At the optB86b-vdW level, a bilayer of GaSe-type GaInSe2 (Se-In-Ga-Se from the bottom) on SnSe2 in AbC AbbA stacking (bottom-up stacking notation, uppercase anions, strained into a commensurate 1×1 cell) (remark: not checked against measurements; sensitive to the choice of valence shells) shows a distance from the top atomic plane of the lower layer to the bottom atomic plane of the upper layer of 2.999 Å. At the rev-vdW-DF2 level, an antiparallel bilayer of CdI<sub>2</sub>-type CaCl<sub>2</sub> with AbC AcB stacking (stacking listed bottom to top, anions in uppercase) (remark: not checked against measurements) shows a distance from the top atomic plane of the lower layer to the bottom atomic plane of the upper layer of 2.936 Å, a potential step (top vacuum minus bottom vacuum) of -68.2 mV, an interlayer shear mode (SM) frequency for rigid layers of 21.8 cm^-1, an interlayer breathing frequency ω<sub>LB</sub> in the rigid-layer model of 38.2 cm^-1 and a difference in mean electrostatic potential at the atomic sites (upper layer minus lower) of -64.5 mV. According to r²SCAN+rVV10, a parallel bilayer of H-WTe2 on GaS in AbbA BcB stacking (bottom-up stacking notation, uppercase anions, strained into a commensurate 1×1 cell) (remark: not checked against measurements) has a distance from the top atomic plane of the lower layer to the bottom atomic plane of the upper layer of 3.457 Å, a potential step (top vacuum minus bottom vacuum) of -40.7 mV, an interlayer shear mode (SM) frequency for rigid layers of 12.5 cm^-1, an interlayer breathing frequency ω<sub>LB</sub> in the rigid-layer model of 25.2 cm^-1 and an electron transfer from the bottom layer to the top layer of 0.60 ×10¹² cm⁻². At the optB86b-vdW level, a bilayer of GaSe-type GaInS2 (S-Ga-In-S from the bottom) on ZrS2 in AbC AbbA stacking (bottom-up stacking notation, uppercase anions, strained into a commensurate 1×1 cell) (remark: not checked against measurements) shows a distance from the top atomic plane of the lower layer to the bottom atomic plane of the upper layer of 2.964 Å, a potential step (top vacuum minus bottom vacuum) of -360.8 mV, an interlayer shear mode (SM) frequency for rigid layers of 19.3 cm^-1 and an interlayer breathing frequency ω<sub>LB</sub> in the rigid-layer model of 34.2 cm^-1.